At the r2SCAN level, CdCuZn$_{2}$O$_{4}$ (P2/m) shows a volume of 11 Å³ per atom.
At the PBEsol level, TaTiCu (P4/nmm) shows a formation energy of 0.0 eV per atom.
According to r2SCAN, Ti$_{5}$Se$_{4}$ (I4/m) (at 7.5 GPa) has a lattice constant a of 9.456 Å, a lattice constant c of 3.413 Å, a density of 6.042 g/cm³, a mean distance to the nearest neighbour of 2.553 Å, a shortest distance from Se to its first shell of neighbours of 2.538 Å and a longest distance from Se to its first shell of neighbours of 2.668 Å.
At the PBEsol level, HfTiCoIn (P4mm) (+1% uniaxial strain along [110]) shows a volume of 17 Å³ per atom.